DFT results

Crystal & Space group & System & Theory & Remark & Result \\
\hline
Ti4Pt3NiSi8 & No. 6 & neutral Ti vacancy defect (VTi) (next to 2 Pt and 6 Si), calculated in a cell of 32 atoms & PBE & - & mean outward shift of the defect site's first shell of neighbours -0.208 Å; largest shift of a host atom 0.619 Å \\
GeBi2S2Te2 & No. 160 & two-dimensional (2D) nanosheet, layer count 1 & rVV10 & doubtful & ionization potential 5.77 eV \\